Simulation summary

According to HSE06+BSE, CaH<sub>2</sub>S<sub>2</sub> (P-3m1) has a binding energy E<sub>b</sub> of the lowest-energy direct exciton of 0.806 eV, a lowest bright exciton energy of 4.349 eV and a 589 nm refractive index with excitonic contributions included of 2.081.

At the HSE06+BSE level, CaGeF<sub>6</sub> (Fm-3m) (at 4 GPa) shows a binding energy E<sub>b</sub> of the lowest-energy direct exciton of 3.062 eV, a lowest bright exciton energy of 7.008 eV and a 589 nm refractive index with excitonic contributions included of 1.442.

At the HSE06+BSE level, boron monosulfide (BS) (Fmm2) (on the lattice of BSe) shows a binding energy E<sub>b</sub> of the lowest-energy direct exciton of 0.470 eV, a lowest bright exciton energy of 3.135 eV and a 589 nm refractive index with excitonic contributions included of 2.588.

At the G0W0+BSE level, ordered Hf<sub>0.25</sub>Zr<sub>0.5</sub>Ti<sub>0.25</sub>O<sub>2</sub> (P-42m) (+1% biaxial strain in the (100) plane, other dimensions held) shows a binding energy E<sub>b</sub> of the lowest-energy direct exciton of 0.622 eV, a lowest bright exciton energy of 4.750 eV and a 589 nm refractive index with excitonic contributions included of 2.314.

At the HSE06+BSE level, TiP2O6F2 (P-3m1) (-1.5% biaxial strain in the (0001) plane) shows a binding energy E<sub>b</sub> of the lowest-energy direct exciton of 1.399 eV, a lowest bright exciton energy of 3.412 eV and a 589 nm refractive index with excitonic contributions included of 1.833.

According to HSE06+BSE, Ba<sub>2</sub>GaNbO<sub>6</sub> (Fm-3m) has a binding energy E<sub>b</sub> of the lowest-energy direct exciton of 1.014 eV and a 589 nm refractive index with excitonic contributions included of 2.215.

According to HSE06+BSE, LiNbO3-type MgTiO3 (R3c) (+1% uniaxial strain along [11-20]) has a binding energy E<sub>b</sub> of the lowest-energy direct exciton of 0.905 eV, a lowest bright exciton energy of 4.481 eV and a 589 nm refractive index with excitonic contributions included of 2.299. As measured, unstrained MgTiO3 (geikielite (hexagonal), R-3) has a refractive index of 2.19 (mean index).

According to HSE06+BSE, RbMgTlF<sub>4</sub> (I4mm) (+2.4% biaxial strain in the (001) plane, other dimensions held) has a binding energy E<sub>b</sub> of the lowest-energy direct exciton of 1.068 eV, a lowest bright exciton energy of 4.470 eV and a 589 nm refractive index with excitonic contributions included of 1.782.